Q: What does r2SCAN give for ScZr2Bi in P42/mmc?
A: The V/N is 23.2 A^3/atom.

Task: estimate the r2SCAN result for the (100) facet of cubic Ta<sub>3</sub>Al in Pm-3n, No. 223.
Answer: surface formation energy 2.47 J/m²